Simulation summary

1. Sn-Zn-Si-In-O glass (cation ratio Sn:Zn:Si:In = 53:22:15:10): r²SCAN+rVV10 (remark: a learned potential made the glass) κ_min (Cahill-Pohl, 300 K) 0.96 W/mK, high-T Cahill-Watson-Pohl minimum thermal conductivity 1.1 W/mK, longitudinal wave velocity 5.13 km s⁻¹, shear sound velocity 2.66 km s⁻¹